First-principles data

crystal & symmetry & method & result \\
\hline
monoclinic Ho$_{8}$Rh$_{5}$C$_{12}$ & C2/m & r²SCAN & mean Bader charge on holmium atoms 1.77 e; mean Bader charge on rhodium atoms -0.59 e; mean Bader charge on carbon atoms -0.94 e \\
Sr8N4S & F-43m & r²SCAN+rVV10 & mean Bader charge on strontium atoms 1.31 e; mean Bader charge on nitrogen atoms -2.04 e; mean Bader charge on sulfur atoms -1.61 e \\
tetragonal Zr$_{4}$Cu$_{3}$ & I4/mmm & r²SCAN & mean Bader charge on copper atoms -0.90 e \\
Sc3Cu2Zn3 & P-62m & r²SCAN & mean Bader charge on scandium atoms 1.53 e; mean Bader charge on copper atoms -1.26 e; mean Bader charge on zinc atoms -0.69 e \\
tetragonal DyMgSn & I4/mmm & r²SCAN & mean Bader charge on dysprosium atoms 1.41 e; mean Bader charge on magnesium atoms 1.15 e; mean Bader charge on tin atoms -2.52 e \\
triclinic C$_{30}$H$_{24}$N$_{4}$O$_{2}$ & P1 & r²SCAN+rVV10 & mean Bader charge on carbon atoms 0.14 e; mean Bader charge on hydrogen atoms 0.10 e; mean Bader charge on oxygen atoms -1.21 e; mean Bader charge on nitrogen atoms -1.09 e \\
MgRh2Ge & Fm-3m & r²SCAN & mean Bader charge on magnesium atoms 1.62 e; mean Bader charge on rhodium atoms -0.91 e; mean Bader charge on germanium atoms 0.21 e \\
tetragonal Sr$_{5}$Mg$_{3}$ & P4/mmm & r²SCAN & mean Bader charge on strontium atoms 0.96 e; mean Bader charge on magnesium atoms -1.59 e \\